Relaxed structures from a DFT study of the aqueous cleavage of the Si-Ge bond of Si(GeH3)(SiH3)(OH)-GeH3 (a cluster model of SiGe) by HF2⁻; 3 further explicit waters

They can include metastable forms and fragments. Learned potentials proposed many of the starting structures.

The reactants' complex (2 F, 2 Ge, 17 H, 4 O and 2 Si atoms, charge -1, singlet), relaxed in B3LYP-D4 in a continuum of water:
27
pbc="F F F"
O -0.97 -0.575 -0.204
Si -0.203 0.194 -1.472
Si -1.774 1.674 -2.39
Ge 1.718 1.435 -0.74
Ge 0.511 -1.393 -3.124
F 0.266 -2.417 1.136
F 1.969 -1.386 2.297
O -1.61 0.734 2.193
O -1.715 -1.99 3.025
O 1.032 1.064 3.045
H -0.484 -1.306 0.272
H -1.15 2.416 -3.518
H -2.965 0.946 -2.904
H -2.232 2.66 -1.374
H 1.34 2.53 0.283
H 2.38 2.131 -1.949
H 2.773 0.519 -0.084
H 1.191 -0.669 -4.306
H -0.681 -2.203 -3.68
H 1.527 -2.392 -2.529
H 1.195 -1.872 1.754
H -1.465 0.375 1.29
H -0.697 0.911 2.518
H -1.03 -2.271 2.383
H -1.784 -1.025 2.856
H 1.419 0.201 2.776
H 1.437 1.711 2.447

The products' complex (2 F, 2 Ge, 17 H, 4 O and 2 Si atoms, charge -1, singlet), relaxed in B3LYP-D4 in a continuum of water:
27
pbc="F F F"
O 0.368 -1.112 0.456
Si -0.884 -1.053 -0.664
Si -2.214 0.884 -0.869
Ge -1.21 -2.957 -2.099
Ge 0.497 2.185 2.162
F 0.233 -0.416 -1.946
F -1.991 -1.685 0.528
O 1.865 1.699 -1.878
O 0.225 -1.59 3.127
O 2.893 -0.038 0.02
H 0.249 -1.412 2.154
H -1.551 2.032 -1.55
H -3.434 0.57 -1.674
H -2.709 1.382 0.447
H 0.133 -3.58 -2.566
H -1.953 -2.575 -3.407
H -2.029 -4.121 -1.481
H 0.327 2.282 0.638
H 0.485 3.601 2.767
H -0.661 1.368 2.76
H 1.248 -0.75 0.198
H 1.18 0.998 -1.968
H 1.415 2.422 -1.414
H 1.836 1.504 2.493
H -0.016 -0.737 3.517
H 2.657 0.68 -0.614
H 3.041 0.417 0.863

An intermediate (2 F, 2 Ge, 17 H, 4 O and 2 Si atoms, charge -1, singlet), relaxed in B3LYP-D4 in a continuum of water:
27
pbc="F F F"
O -1.359 -0.128 0.562
Si -0.463 -0.547 -0.829
Si -1.424 -1.788 -2.577
Ge 1.808 0.187 -1.14
Ge -1.342 1.618 -1.856
F 0.108 -2.044 0.012
F -1.194 -1.489 3.125
O -0.332 2.061 1.861
O 2.004 0.824 2.557
O 1.111 -1.711 2.478
H -1.343 -0.767 1.299
H -1.061 -3.234 -2.654
H -1.047 -1.171 -3.881
H -2.913 -1.726 -2.494
H 2.909 -0.723 -0.533
H 2.117 0.299 -2.656
H 2.052 1.606 -0.565
H -0.782 2.02 -3.262
H -1.065 2.906 -1.008
H -2.892 1.699 -2.08
H 0.949 -1.903 1.526
H -0.231 2.75 1.187
H -0.767 1.315 1.38
H 2.649 0.987 1.851
H 1.199 1.338 2.289
H -0.189 -1.59 2.91
H 1.498 -0.79 2.496

An intermediate (2 F, 2 Ge, 17 H, 4 O and 2 Si atoms, charge -1, singlet), relaxed in B3LYP-D4 in a continuum of water:
27
pbc="F F F"
O 1.441 0.415 -0.497
Si 0.448 1.558 -1.171
Si -0.181 3.212 0.363
Ge -1.215 0.667 -2.644
Ge -1.795 0.163 0.938
F 1.476 2.353 -2.215
F 2.006 -2.414 2.406
O 0.085 -3.223 0.577
O 1.335 -2.014 -1.519
O 1.537 -0.074 2.144
H 1.551 0.137 1.17
H 0.064 2.823 1.774
H -1.613 3.555 0.175
H 0.603 4.464 0.118
H -0.818 0.892 -4.129
H -2.567 1.375 -2.419
H -1.421 -0.849 -2.457
H -3.292 0.362 1.473
H -1.952 -1.427 0.743
H -1.164 0.029 2.418
H 0.726 -3.019 1.29
H 0.855 -2.508 -0.802
H -0.665 -2.616 0.739
H 1.428 -0.506 -0.904
H 0.712 -1.988 -2.263
H 1.821 -1.402 2.3
H 0.595 0.035 2.39
